Calculated properties

Within DFT (r2SCAN), the (100) surface of Fr2AsOF5 in I4mm (12.7 Å film) (remark: doubtful: the cell isn't fully relaxed) is found to have a VBM depth below vacuum of 6.07 eV.
Within hybrid DFT (HSE06), a (110) slab of MgCd2Te3 in Cmc21 (9.0 Å thick layer) is found to have a surface formation energy of 0.24 J m-2.
The neutral point defect Va_{V} (next to 4 Pd and 10 V) in V7Pd in I4/mmm (in the vanadium-rich limit, using a cell of 32 atoms) was studied in PET-MAD-S 1.6 (machine-learned potential), where its E_form equals 1.90 eV.
Within vdW-DF2, FeNiZn2 in P4/mmm is found to have a magnetic moment of 0.53 μ_B/atom.
V2TiO5 in Cmcm was studied in DFT (PBEsol), where its DOS near E_F (about ±0.4 eV) equals 0.676 states/eV per atom, its spin polarization P close to the Fermi level equals 91.24 %, its Hill shear modulus equals 45.10 GPa, its E_Hill equals 124.1 GPa, its maximum spin magnetic moment on a single atom equals 1.439 μB and its Poisson's ratio ν_H in the Hill approximation equals 0.376.
Within DFT (PBEsol), the (100) surface of Y2Au2Bi in P4/mbm (11.8 Å film) is found to have a surface formation energy of 1.18 J m-2.
Within DFT (PBEsol), a neutral Mg-on-Se antisite (site 2 of 4) in Mg3Cd3Se4Te2 in P3m1 (48-atom cell) (remark: doubtful) is found to have a theoretical widest DOS gap near the Fermi level E_F of 0.322 eV.
Within PET-OMat-S (machine-learned potential), the neutral point defect v_{N} (next to 1 Al and 3 Sc) in Sc2Ga3Al3N8 in Pm (32 atoms per supercell, pure elements as reference) is found to have an E_form of 3.82 eV.
Ra4Mg4SbP3H4 in P3m1 was studied in SOGGA, where its atomic volume equals 22.5 Å3/atom.
Within PET-OMAD-S (machine-learned potential), Na2LaSbTe3S in Pm is found to have a Hill shear modulus of 13.20 GPa, an E_Hill of 33.91 GPa, a largest normal-mode wavenumber at the simulation cell's Brillouin-zone center of 227.0 cm⁻¹, a Poisson's ratio ν_H in the Hill approximation of 0.284, a longitudinal acoustic velocity (polycrystalline average) of 2.978 km/s and an aggregate shear-wave velocity V_S of 1.636 km/s.
Ti2Ge in I4/mcm was studied in HISS, where its theoretical E_gap equals 0.00 eV.
A (110) slab of SnGe2 in Imma (hydrogen-terminated film, 4.0 Å thick) was studied in DFT (PBEsol), where its theoretical E_gap equals 2.78 eV.
PtCu4Ni2 in P-1 was studied in PBEsol+DMFT, where its maximum dynamically screened moment of a d shell in the paramagnetic state equals 0.243 μB, its largest equal-time local magnetic moment of any d shell equals 1.004 μB and its quasiparticle mass enhancement factor m*/m_b equals 1.711.
The point defect Pb_{Na} (site 1 of 2) in weberite-type Na2NiGaF7 (1 out of 8) was studied in DFT (r2SCAN) (remark: not the ground state), where its total spin moment m_s of the cell equals 7 μB and its maximum spin magnetic moment on a single atom equals 1.587 μB.
Within BEEF-vdW, the point defect W_{Mo} in Nb2MoCu in P4/mmm (1 out of 8) is found to have a DOS near E_F (about ±0.4 eV) of 0.774 states/eV per atom.
The neutral point defect v_{Zn} (site 1 of 2) in Rb2Zn3S4 in Ibam (36-atom supercell) was studied in r²SCAN+D3(BJ)-ATM, where its total spin moment m_s of the cell equals 2 μB and its maximum spin magnetic moment on a single atom equals 0.300 μB.
MnFe2PtPd2 in P-1 was studied in DFT (r2SCAN), where its magnetic moment equals 1.87 μ_B/atom.
Within hybrid DFT (HSE06), the point defect Nb_{Sc} (14-fold site) in Mg5Sc3 in Cmmm (1 out of 12) is found to have a substitution energy of 1.36 eV.
Within optB88-vdW, a (010) film of HfAuN (about 10 Å thick (on the ordered crystal's own axes)) is found to have a WF of 4.29 eV.
Within optB88-vdW, a (110) slab of Hf2NbGa in P4/mmm (12.1 Å thick layer) (remark: doubtful: it includes the strain energy of another functional's geometry) is found to have a surface formation energy of 1.92 J m-2.
Within DFT (PBEsol), Pd substituting for Ni (5-fold site) in TiNi2Si3 in I4/mmm (1 in 16) (remark: doubtful: it relaxed to a cell whose proportions differ from the given one's by over 8%) is found to have a substitution energy of 0.89 eV.
YSbS3 in P21/m was studied in BLYP, where its m_e* equals 0.74 m0.
Within r²SCAN+SOC, the neutral point defect v_{Y} in Y2ZrZn3 in P-3m1 (36-atom supercell) is found to have a DOS near E_F (about ±0.4 eV) of 0.882 states/eV per atom.
The neutral point defect v_{Hg} in NaHgSe in C2/m (24 atoms per supercell, pure elements as reference) was studied in r²SCAN+D3(BJ) (remark: doubtful: it includes the strain energy of another functional's geometry), where its E_form equals 1.22 eV.